Simulation summary

- amorphous InGaZnO4 of low density (5.53 g/cm³), O atom (bonded to 1 In and 3 Zn at 1.93 to 2.10 Å), defect-free, quenched sample 3: HSE06 on r²SCAN geometries (remark: such values missed their lab check; a learned potential made the glass) quadrupole coupling C_Q of ¹⁷O 2.00 MHz
- amorphous multicomponent oxide with In, Ga and Zn cations in a mole ratio of 4:2:3, O atom (bonded to 2 Ga and 1 Zn; to 1 In, 2 Ga and 1 Zn without the defect; 3.20 Å from the defect) at an O vacancy (charge 0; the missing O was bonded to 3 In and 1 Zn; nearest metals Zn at 1.8 Å, In at 2.1 Å, In at 2.6 Å, In at 2.7 Å and Ga at 3.1 Å): LAK on r²SCAN geometries (remark: such values missed their lab check; a learned potential made the glass) quadrupole coupling C_Q of ¹⁷O -2.22 MHz
- amorphous multicomponent oxide with In, Ga and Zn cations in a mole ratio of 4:1:1, O atom (bonded to 3 In; 1.64 Å from the defect) at interstitial H (charge +1; as a hydroxyl; nearest metals Zn at 2.4 Å, In at 2.5 Å, In at 2.6 Å, In at 2.7 Å and In at 2.7 Å): HSE06 on r²SCAN geometries (remark: such values missed their lab check; a learned potential made the glass; the sign means little, as η is near 1) quadrupole coupling C_Q of ¹⁷O 1.42 MHz
- amorphous multicomponent oxide with In, Ga and Zn cations in a mole ratio of 3:1:2, O atom (bonded to 1 In, 1 Ga and 1 Zn; 3.17 Å from the defect) at an O vacancy (charge +2; the missing O was bonded to 3 In and 1 Zn; nearest metals In at 2.4 Å, In at 2.5 Å, In at 2.6 Å, Zn at 2.8 Å and In at 3.5 Å): DFT (r2SCAN) (remark: such values missed their lab check; a learned potential made the glass) quadrupole coupling C_Q of ¹⁷O -3.39 MHz, field-gradient asymmetry η 0.74